Computed values

Within r²SCAN+rVV10, a C atom (bonded to 3 H and Si; C-Si 1.85 Å) of intact adsorbed SiMe3(NHSiMe3) on SiO2 (amorphous, dried, strained and exposed Si, free OH: 1.4/nm²) (θ = 0.69 nm⁻²) (remark: one small patch, and a learned potential made the glass; the surface is metastable, as it has a lower form) is found to have a bonded C–H distance of 1.09 Å and a height h above the top non-H atom of the adsorbate-free slab of 0.7 Å.